Within RPBE ΔSCF on r2SCAN+rVV10 geometries, a surface Pt atom (bonded to 9 Pt, and to C of the adsorbate; 0.2 Å above the adsorbate-free surface's top heavy atom; one of 3 alike) beside the adsorbed product of the step CCTBA → CO* + C11H10Co2O5* (CCTBA dissociates at its Co-C bond) on clean Pt(111) (coverage 0.94 per nm²) (remark: its lab check passed, but had no case like this; the program warned about the relaxation's electronic state; the product may have lower forms) is found to have a Pt 4f7/2 binding energy (referenced to the Fermi level, calibrated to one measured line) of 71.68 eV and a Pt 4f7/2 relative binding energy (substrate line set to zero) of 0.61 eV.